Calculated properties

| Compound | Theory | Surface energy [J/m²] | Clearing potential [eV] | Distance to a phase boundary [eV] | Segregation energy [eV] |
|---|---|---|---|---|---|
| Sn in the Si(001) surface at a strain of +4% and F chemical potential Δμ = −0.45 eV | r2SCAN meta-GGA | 1.15 | -0.697 | 0.21 | -0.188 |